DFT results

[SevenNet-0+D3(BJ) (machine-learned potential)] SnSi3O8 (space group C2), neutral Si vacancy (site 1 of 2), 24-atom cell, from the pure elements: formation energy = 15.59 eV
[r2SCAN-L] CrMo3Ta2C6 (space group P3m1), neutral Mo vacancy defect (Vac_Mo) (site 2 of 3), vs. pure elements, 48 atoms/cell (remark: doubtful: it includes the strain energy of another functional's geometry): formation energy = 5.44 eV
[r²SCAN] Ta2Be17 (space group R-3m), neutral antisite Be on the Ta sublattice (Be_Ta), 38-atom cell, Ta-rich growth conditions: formation energy = 2.82 eV
[r2SCAN+SOC] PdHf2 (space group Fd-3m), neutral Hf vacancy defect (Vac_Hf) (6-fold site), 24-atom cell, Pd-rich growth conditions: formation energy = 2.07 eV
[SevenNet-0 (machine-learned potential)] IrO2 (space group P4_2/mnm), neutral interstitial H atom (H_i), 24-atom cell, Ir-rich growth conditions: formation energy = -0.39 eV
[r²SCAN] Cd6Se5Te (space group Pmm2), neutral antisite Te on the Se sublattice (Te_Se) (site 2 of 3), vs. pure elements, 24 atoms/cell: formation energy = 0.50 eV
[PET-OMat-S (machine-learned potential)] Hf4SiN3 (space group P63/mmc), neutral C interstitial, 48-atom cell, from the pure elements: formation energy = 0.49 eV
[SOGGA] Al3PtRu2 (space group Cmmm), neutral interstitial N atom (N_i), vs. pure elements, 24 atoms/cell (remark: doubtful: it includes the strain energy of another functional's geometry): formation energy = 1.31 eV
[PBEsol] W4NbTa2 (space group Cm), neutral antisite W on the Ta sublattice (W_Ta) (14-fold site), vs. pure elements, 28 atoms/cell: formation energy = -0.15 eV
[MACE-MPA-0 (machine-learned potential)] VW3S4Se4 (space group Cm), neutral antisite S on the Se sublattice (S_Se) (site 4 of 4), vs. pure elements, 24 atoms/cell (remark: doubtful: it includes the strain energy of another functional's geometry): formation energy = -0.44 eV
[r2SCAN+rVV10] Ni3CoFe2 (space group Cmmm), neutral antisite Co on the Ni sublattice (Co_Ni) (next to 2 Co, 6 Fe and 4 Ni), vs. pure elements, 36 atoms/cell: formation energy = 0.15 eV
[LDA] SnYMg14 (space group Amm2), neutral interstitial C atom (C_i), vs. pure elements, 32 atoms/cell (remark: doubtful: it includes the strain energy of another functional's geometry): formation energy = 1.13 eV
[PBEsol] Co2N (space group Pbcn), neutral Co vacancy defect (Vac_Co), 24-atom cell, N-rich growth conditions: formation energy = 0.31 eV
[AM05] GaAl5N4P2 (space group P3m1), neutral Ga interstitial, 36-atom cell, from the pure elements (remark: doubtful: it includes the strain energy of another functional's geometry): formation energy = 3.10 eV
[HSE06] WTaSi4 (space group C2/m), neutral Si vacancy defect (Vac_Si) (next to 5 Si, 2 Ta and 3 W), vs. pure elements, 36 atoms/cell (remark: doubtful: it includes the strain energy of another functional's geometry): formation energy = 3.22 eV
[PBEsol] Nb3TaTi (space group P-1), neutral antisite Ti on the Nb sublattice (Ti_Nb) (next to 4 Nb, 2 Ta and 2 Ti), vs. pure elements, 30 atoms/cell: formation energy = 0.13 eV
[r2SCAN-L] Sn3TiS5Se3 (space group P1), neutral S vacancy defect (Vac_S) (site 3 of 5), vs. pure elements, 24 atoms/cell (remark: doubtful: it includes the strain energy of another functional's geometry): formation energy = 1.62 eV
[r²SCAN] AlGa7P8 (space group Pm), neutral P vacancy defect (Vac_P) (site 4 of 6), vs. pure elements, 32 atoms/cell: formation energy = 4.08 eV
[r2SCAN+D3(BJ)] Zn5Cd2MgO8 (space group Pm), neutral Cd vacancy defect (Vac_Cd) (site 1 of 2), vs. pure elements, 32 atoms/cell (remark: doubtful: it includes the strain energy of another functional's geometry): formation energy = 5.14 eV
[r²SCAN] AlGaCu2Co2Ti2 (space group P-4m2), neutral Ti vacancy defect (Vac_Ti) (site 2 of 2), vs. pure elements, 32 atoms/cell: formation energy = 1.35 eV
[HSE06] GaMg2 (space group P31m), neutral antisite Mg on the Ga sublattice (Mg_Ga) (site 2 of 2), 54-atom cell, Ga-rich growth conditions (remark: doubtful: it includes the strain energy of another functional's geometry): formation energy = 0.98 eV
[MS2] Zn3Mg5O8 (space group P3m1), neutral Mg vacancy defect (Vac_Mg) (site 2 of 5), vs. pure elements, 48 atoms/cell (remark: doubtful: it includes the strain energy of another functional's geometry): formation energy = 8.22 eV
[MACE-MPA-0 (machine-learned potential)] Al2Ga3B3P8 (space group P222), neutral P vacancy defect (Vac_P) (next to 1 B), vs. pure elements, 32 atoms/cell: formation energy = 1.82 eV
[rMS-RPBEl] SnRh2RuSc4 (space group R-3m), neutral antisite Sc on the Ru sublattice (Sc_Ru), vs. pure elements, 32 atoms/cell (remark: doubtful: it includes the strain energy of another functional's geometry): formation energy = 2.41 eV